Simulation summary

At the r2SCAN+rVV10 level, C$_{7}$H$_{14}$ClN$_{10}$O$_{6}$Pr in P$\bar{1}$, No. 2 shows a m*$_{e}$ (∥ layers) of 20 m0, a conduction-band density-of-states effective mass of 11 m0, an electron effective density of states (Nc) at 300 K of 9e+20 cm^-3, an energy separation to the next conduction band of 0.01 eV, a hole effective mass m$_{p}$* of 22 m0 and a hole eff. mass (in-plane) of 24 m0.

According to r2SCAN+rVV10, ZrGeTe$_{3}$Se in Cmc2$_{1}$, No. 36 has a m*$_{e}$ (∥ layers) of 0.33 m0, a conduction-band density-of-states effective mass of 0.57 m0, an electron effective density of states (Nc) at 300 K of 1.1e+19 cm^-3, an energy separation to the next conduction band of 0.00 eV, a hole effective mass m$_{p}$* of 0.52 m0 and a hole eff. mass (in-plane) of 0.42 m0.

According to r2SCAN+rVV10, NpS$_{2}$Br$_{2}$ in C2/m, No. 12 has a m*$_{e}$ (∥ layers) of 19 m0, a conduction-band density-of-states effective mass of 9.9 m0, an electron effective density of states (Nc) at 300 K of 7.9e+20 cm^-3, an energy of the next same-spin conduction band above the lowest conduction band of 0.00 eV, a hole effective mass m$_{p}$* of 9.9 m0 and a hole eff. mass (in-plane) of 16 m0.

At the r2SCAN+U+rVV10 level, C$_{4}$H$_{8}$N$_{2}$NiO$_{6}$ in P2$_{1}$/c, No. 14 shows a m*$_{e}$ (∥ layers) of 7.3 m0, a conduction-band density-of-states effective mass of 6.6 m0, an electron effective density of states (Nc) at 300 K of 4.3e+20 cm^-3, an energy of the next same-spin conduction band above the lowest conduction band of 0.00 eV, a hole effective mass m$_{p}$* of 14 m0 and a hole eff. mass (in-plane) of 11 m0.

According to r2SCAN+rVV10, CdSe$_{6}$Br$_{2}$ in C2/m, No. 12 has a m*$_{e}$ (∥ layers) of 0.90 m0, a conduction-band density-of-states effective mass of 1.3 m0, an electron effective density of states (Nc) at 300 K of 3.6e+19 cm^-3, an energy separation to the next conduction band of 0.55 eV, a hole effective mass m$_{p}$* of 2.9 m0 and a hole eff. mass (in-plane) of 2.9 m0.

According to r2SCAN+rVV10, AuS in C2/m has a m*$_{e}$ (∥ layers) of 0.29 m0, a conduction-band density-of-states effective mass of 1.1 m0, an electron effective density of states (Nc) at 300 K of 2.7e+19 cm^-3, an energy separation to the next conduction band of 3.26 eV, a hole effective mass m$_{p}$* of 0.71 m0 and a hole eff. mass (in-plane) of 0.86 m0.

According to r2SCAN+rVV10, PuB$_{2}$O$_{6}$ in C2, No. 5 has a m*$_{e}$ (∥ layers) of 12 m0, a conduction-band density-of-states effective mass of 16 m0, an electron effective density of states (Nc) at 300 K of 1.7e+21 cm^-3, an energy of the next same-spin conduction band above the lowest conduction band of 0.82 eV, an energy of the opposite-spin conduction band minimum above the CBM of 0.38 eV and a hole effective mass m$_{p}$* of 4.9 m0.

At the r2SCAN+U level, CaFeO$_{2}$I in C2/m, No. 12 shows a m*$_{e}$ (∥ layers) of 17 m0, a conduction-band density-of-states effective mass of 11 m0, an electron effective density of states (Nc) at 300 K of 9.4e+20 cm^-3, an energy of the next same-spin conduction band above the lowest conduction band of 0.01 eV, a hole effective mass m$_{p}$* of 0.90 m0 and a hole eff. mass (in-plane) of 0.60 m0.